- wurtzite Al<sub>0.75</sub>Sc<sub>0.25</sub>N with 6.25% Zn on the cation sublattice compensated by V_N on 2.08% of N sites, stress-free, single Al<sub>33</sub>Sc<sub>12</sub>Zn<sub>3</sub>N<sub>47</sub> special quasirandom structure, collective polarization reversal through the hexagonal-BN-like intermediate: r2SCAN (remark: not checked against measurements) polarization reversal barrier 130.8 meV per formula unit, energy difference between the reversed and initial states at fixed dopant positions 22.3 meV per formula unit
- CH<sub>3</sub>CCH<sub>2</sub> adsorbate on the silicon-terminated (111) face of TiSi<sub>2</sub> in the C54 structure: rev-vdW-DF2 minimum bond length from adsorbed-species carbon to surface silicon 1.83 Å, minimum bond length from adsorbed-species carbon to surface titanium 2.26 Å, maximum C-H bond length within the adsorbate 1.11 Å, longest C-C bond length in the adsorbate 1.51 Å